1. amorphous oxide with a metal composition of In:Ga:Zn = 4:2:3, O atom (bonded to 1 In and 2 Ga at 1.84 to 2.12 Å), defect-free, quenched sample 5: r2SCAN with semicore states (remark: such values missed their lab check; a learned potential made the glass) quadrupole coupling C_Q of ¹⁷O 5.36 MHz
2. Cu (space group Fm3̄m), free-standing (111) nanofilm (thickness 1.24 nm), 6 atomic layers, with 9 N atoms/nm² adsorbed in an ordered layer on the top face, 300 K, current along [10-1]: r2SCAN (remark: not checked against measurements; the adsorbed layer is unstable against desorbing as molecules) ballistic conductance per width 11.7 G₀/nm, ballistic conductance per cross-sectional area 0.730 ×10¹⁵ S/m², ratio to the bulk's ballistic conductance per area 0.622, ratio to the bulk's conductivity (at the same constant relaxation time) 0.391, ratio to the clean film's ballistic conductance (along the same crystal direction) 0.605
3. a 4-layer stack of MoSe2 in AbA BcB AbA BcB stacking, sites lettered from the bottom, anions in capitals, doped by two symmetric gates, carriers at 300 K, atoms held fixed: r2SCAN+rVV10 (remark: not checked against measurements) share of the carriers on layer 3 from the bottom with 1×10¹³ holes per cm² 0.35, share of the carriers on layer 4 from the bottom with 1×10¹³ holes per cm² 0.12, share of the carriers on layer 1 from the bottom with 0.3×10¹³ holes per cm² 0.11, share of the carriers on layer 2 from the bottom with 0.3×10¹³ holes per cm² 0.43, share of the carriers on layer 3 from the bottom with 0.3×10¹³ holes per cm² 0.36, share of the carriers on layer 4 from the bottom with 0.3×10¹³ holes per cm² 0.10
4. single Ru atom adsorbed on monolayer WS₂: transition-state theory on rev-vdW-DF2 with r2SCAN+rVV10's prefactor (remark: the same calculation in r2SCAN+rVV10 missed its lab check on barriers) rate per path of hopping in the easiest direction (25 °C) 4.7e-05 s⁻¹, rate per path of hopping in the easiest direction (100 °C) 0.17 s⁻¹, rate per path of hopping in the easiest direction (250 °C) 1900 s⁻¹, rate per path of hopping in the easiest direction (400 °C) 340000 s⁻¹
5. H-terminated Si(110) except at the reaction site, reaction Si2H6(g) → Si2H5* + H* (dissociative adsorption; Si2H5 goes to the Ge atom and H to the Si atom) at two bonded surface atoms (bare Si and bare Ge), 1.25 nm² cell: transition-state theory on rev-vdW-DF2//r2SCAN+rVV10 (remark: r2SCAN+rVV10 missed its lab check on barriers) log10 of the rate constant of crossing the barrier in s⁻¹ (from the adsorbed state, 800 °C) 10.2, log10 of the rate constant of crossing the barrier in s⁻¹ (from the adsorbed state, 1000 °C) 10.5
6. W (space group Im3̄m), in biaxial tension in (100), equal strains in the plane, free along its normal: r2SCAN volume change (at 9.5% biaxial strain) 11.3 %, volume change (at 10% biaxial strain) 10.7 %
7. CuAu-I ordered In₀.₅Ga₀.₅As, complex formed by an In vacancy and H in an interstitial position, an ordered alloy, in its lowest form at each charge: r2SCAN (remark: not checked against measurements) lowest principal value of the elastic dipole (positive if it expands the crystal) (charge -2, Fermi level at the valence band top) -10.7 eV, middle principal value of the elastic dipole (positive if it expands the crystal) (charge -2, Fermi level at the valence band top) -8.8 eV, highest principal value of the elastic dipole (positive if it expands the crystal) (charge -2, Fermi level at the valence band top) -2.3 eV
8. SiO₂/GaN(11̄00) stack, model's 64 N atoms bonded to four Ga in the GaN in a stack: PBEsol on HSE06 geometries (remark: atoms' shifts narrowly missed their lab check; one small model of the interface) mean initial-state N 1s binding-energy shift (relative to the mean line inside the GaN) -0.03 eV, lowest initial-state N 1s binding-energy shift (relative to the mean line inside the GaN) -0.34 eV, highest initial-state N 1s binding-energy shift (relative to the mean line inside the GaN) 0.15 eV
9. bare Co(0001), ordered monolayer of the carboxylic acid C7H6O2 (R-COOH → RCOO* + ½ H2, R = phenyl), 4.76 molecules per nm², 2 per cell: rev-vdW-DF2 (remark: this kind of calculation missed its lab check; such tilts were far too large) mean tilt of the tails from the surface normal 1 degrees
10. monoclinic HfO2 (space group P21/c), Sn on Hf's site, net spin 0 μB at charge 0 and 1 μB at charge -1: HISS (remark: one charge is never the lowest (negative U); such values missed their lab check) relaxation energy (charge 0, from the geometry of charge -1) 1.56 eV, Huang Rhys factor (charge 0, from the geometry of charge -1) 28, effective phonon energy (charge 0, along the 0/-1 configuration coordinate) 52 meV, effective phonon energy (charge -1, along the 0/-1 configuration coordinate) 42 meV
11. isolated system of one neutral chromium atom and one neutral tungsten atom, lowest electronic state found, head-on collision, by centre-of-mass energy: scalar-relativistic PBE0 (remark: not checked against measurements; lacks spin-orbit coupling, which matters here) distance of closest approach (at 1 eV) 1.651 Å, distance of closest approach (at 3 eV) 1.557 Å, distance of closest approach (at 10 eV) 1.408 Å, distance of closest approach (at 30 eV) 1.244 Å, distance of closest approach (at 100 eV) 1.035 Å
12. gaseous [(LiBr)2]⁺, doublet, cation of: lithium bromide dimer: ωB97X-D3(BJ) zero-point energy 0.095 eV